wurtzite gallium mononitride in P63mc, No. 186, S incorporated on the N sublattice paired with a N vacancy, charge 0, atom: S with 4 Ga at 2.26 to 2.40 Å, part of the defect by HSE06 ΔSCF on r2SCAN geometries (remark: such values missed their lab check, which had only other elements) -> S 2p BE shift referenced to the sulfur-on-nitrogen defect with charge +1 -0.48 eV
low quartz (silicon(IV) oxide), N incorporated on the O sublattice paired with S incorporated on the O sublattice, charge -1, atom: S with 2 Si at 2.05 to 2.14 Å, part of the defect by HSE06 ΔSCF on r2SCAN geometries (remark: such values missed their lab check, which had only other elements) -> S 2p BE shift referenced to the sulfur-on-oxygen defect with charge 0 -1.36 eV
diamond cubic elemental silicon, substitutional Ge paired with substitutional S, charge 0, atom: S with 3 Si at 2.36 to 2.39 Å and 1 Ge at 2.77 Å, part of the defect by PBEsol ΔSCF on r2SCAN geometries (remark: such values missed their lab check, which had only other elements; one k-point can split like atoms by about 0.3 eV; less sure, as charge may have moved towards the hole) -> S 2p BE shift referenced to the sulfur-on-silicon defect with charge 0 -0.08 eV
2H-tungsten(IV) sulfide in P63/mmc, No. 194, N incorporated on the S sublattice paired with a S vacancy, 2H polytype, at the measured lattice, charge +1, atom: S with 3 W at 2.37 to 2.42 Å, 3.3 Å from the defect by r2SCAN ΔSCF (remark: such values missed their lab check, which had only other elements) -> S 2p binding energy shift with respect to the pristine bulk 0.54 eV, initial-state contribution to the S 2p core-level shift relative to the perfect crystal 0.58 eV, ΔE_B(S 2p) due to final-state effects (vs. the pristine host) -0.04 eV